Calculations on the Ca-Zn-Bi compound CaZn2Bi2 [P-3m1, trigonal] with r2SCAN+rVV10 yield a volume of 27 Å³/atom.
Calculations on BiGaGeO5 [C2/c, monoclinic] with HSE06 yield a computed band gap of 3.8 eV.
Calculations on Y2RhGa [P21/m] with r2SCAN yield an electrons per atom (filled shells, Y 4d) of 1.9, a band centre from the Fermi level (filled shells, Y 4d) of -1.87 eV, an electrons per atom (filled shells, Rh 4d) of 8.4, a band centre from the Fermi level (filled shells, Rh 4d) of -2.38 eV, an electrons per atom (filled shells, Ga 4s) of 1.2 and a band centre from the Fermi level (filled shells, Ga 4s) of -6.46 eV.
Calculations on the Y-Ni-Pd compound Y3NiPd [C2/m, monoclinic] with r2SCAN yield a formation energy of -0.5 eV/atom.
With r2SCAN, we obtain for the Cr-Al compound Cr5Al [Cmmm, orthorhombic] a magnetic moment of 0.0 μB/atom.
With r2SCAN+U, we obtain for the cesium barium uranium chloride CsBaUCl6 [P-31c, trigonal] a mean Bader basin volume (Cs) of 40.6 Å³, a mean Bader basin volume (Ba) of 28.4 Å³, a mean Bader basin volume (U) of 22.0 Å³ and a mean Bader basin volume (Cl) of 37.9 Å³.
With HSE06, we obtain for the magnesium cobalt tin oxide MgCoSnO4 [Imma, orthorhombic] a computed band gap of 2.9 eV.
Calculations on Cs2Mg(H2P2O7)2·2H2O [P-1] with r2SCAN shifted to the HSE06 gap yield a refractive index at long wavelengths of 1.53, an electronic permittivity of 2.33, a refractive index at 589 nm of 1.54, a birefringence at long wavelengths of 0.037, a birefringence at 589 nm of 0.037 and a Abbe number of 85.
With r2SCAN, we obtain for YRuPdSi2 [I-4m2] a width of hyperbolic range of 0.00 eV and a mean interband ε2 from 800 to 2500 nm of 32.
Calculations on Ba2GeO4 [Pna21, orthorhombic] with r2SCAN yield a formation energy of -2.7 eV/atom.
Calculations on the vanadium molybdenum silicide VMo5Si2 [P-4m2, tetragonal] with r2SCAN yield a states at the Fermi level per eV per atom of its element (V 3d) of 0.78, a states at the Fermi level per eV per atom of its element (Mo 4d) of 0.52 and a states at the Fermi level per eV per atom of its element (Si 3p) of 0.12.
Calculations on the potassium protactinium sulfide K2PaS3 [C2/m, monoclinic] with r2SCAN+rVV10 yield a sizes of spin moments (with spin-orbit coupling, Pa) of 0.85 μB.
With r2SCAN, we obtain for Hf3NiCu2Al3 [P-62m] a states at the Fermi level of 0.39 per eV per atom.
Calculations on La2MgN2I2 [I4/mmm, tetragonal] with r2SCAN+rVV10 yield an electrons per atom (filled shells, La 5d) of 1.5, a band centre from the valence band top (filled shells, La 5d) of -2.93 eV, an electrons per atom (filled shells, La 4f) of 0.2, a band centre from the valence band top (filled shells, La 4f) of -1.93 eV, an electrons per atom (filled shells, N 2p) of 4.3 and a band centre from the valence band top (filled shells, N 2p) of -1.95 eV.
With r2SCAN, we obtain for the strontium palladium gold germanide SrPd2AuGe [P4/nmm, tetragonal] a quadrupole coupling size (Pd) of 42.3 MHz, a highest NQR line (Pd) of 11.8 MHz, a field gradient Vzz (Ge) of 2.84 ×10²¹ V/m², a field gradient's asymmetry (Ge) of 0.00, a quadrupole coupling size (Ge) of 13.5 MHz and a highest NQR line (Ge) of 2.24 MHz.
With r2SCAN+rVV10, we obtain for SeF [P1] an electron density of states mass of 4.6 m_e, an effective density of conduction states at 300 K of 2.5e+20 per cm³, a distance to the next conduction band of 0.15 eV, a hole mass of 1.6 m_e, a hole density of states mass of 4.8 m_e and an effective density of valence states at 300 K of 2.6e+20 per cm³.
Calculations on the La-Ag-Zn compound La2Ag3Zn [Pmm2, orthorhombic] with r2SCAN yield a unscreened plasma energy of free electrons of 3.91 eV, a least unscreened plasma energy over polarisations of 3.55 eV, a lowest plasmon of 10.78 eV, a plasmonic quality −ε1/ε2 at 633 nm of 1.2, a sunlight absorbed by an opaque piece of 31 % and a daylight through a 10 nm film of 42 %.
With r2SCAN, we obtain for the vanadium ruthenium germanide VRuGe [P-3m1, trigonal] a states at the Fermi level per eV per atom of its element (V 3d) of 0.99, a states at the Fermi level per eV per atom of its element (Ru 4d) of 0.69, a states at the Fermi level per eV per atom of its element (Ge 4s) of 0.026 and a states at the Fermi level per eV per atom of its element (Ge 4p) of 0.11.
With r2SCAN, we obtain for the Zr-Pt-Ga compound ZrPt5Ga [P4/mmm, tetragonal] a resistivity times mean free path along worst axis of 36.4 ×10⁻¹⁶ Ω m².
With r2SCAN, we obtain for the Ni-Ag-Al compound Ni4AgAl5 [P4/mmm, tetragonal] a bulk modulus of 154 GPa.
With r2SCAN, we obtain for PtCu2Zn8 [Imm2] a resistivity times mean free path along worst axis of 15.6 ×10⁻¹⁶ Ω m².
Calculations on AcAsS3 [Pna21, orthorhombic] with r2SCAN+rVV10 yield a formation energy of -1.4 eV/atom.
Calculations on Pd15Cu4In [P4/mmm] with r2SCAN yield a permittivity at 633 nm (ε1) of -12 and a permittivity at 633 nm (ε2) of 18.
With r2SCAN, we obtain for MnGa2SeS3 [P1, triclinic] an electrons per atom (filled shells, Mn 3d) of 5.3, a band centre from the valence band top (filled shells, Mn 3d) of -2.43 eV, an electrons per atom (filled shells, Ga 4s) of 1.0, a band centre from the valence band top (filled shells, Ga 4s) of -7.58 eV, an electrons per atom (filled shells, Ga 4p) of 1.7 and an electrons per atom (filled shells, Se 4p) of 4.6.